Computed values

Within r2SCAN, a two-dimensional (2D) nanosheet of Se4SnTi in P2/m (1 layer) (remark: doubtful: it includes the strain energy of another functional's geometry) is found to have a formation energy per atom of -0.78 eV atom⁻¹. Within LDA, FeSTe in P21/c (remark: doubtful: it includes the strain energy of another functional's geometry) is found to have a formation energy per atom of -0.32 eV atom⁻¹. FeO4Ta in C2/m was studied in LAK (remark: doubtful: it includes the strain energy of another functional's geometry), where its formation energy per atom equals -2.66 eV atom⁻¹. Experiment gives Li2S (Fm-3m) a formation enthalpy of -441.4 kJ/mol (298.15 K). antifluorite Li2S was studied in rSCAN, where its formation energy per atom equals -1.51 eV atom⁻¹.